Calculated properties

trigonal ScF3 in P-3m1 was studied in r2SCAN, where its electronic permittivity by r2SCAN equals 2.63.